Task: estimate the r2SCAN and r2SCAN+rVV10 result for CdZnTeSe (Cc, No. 9).
Answer: maximum polar LO phonon wavenumber 229 cm-1

Q: What does r2SCAN give for KSr₄(BO₃)₃ (Ama2, No. 40)?
A: The maximum polar LO phonon wavenumber is 1341 cm-1.